Calculated properties

We ran GFN1-xTB (tight binding) on a sheet of NbMo2ReS8 and found that its mean electron effective mass is 0.87 m_e.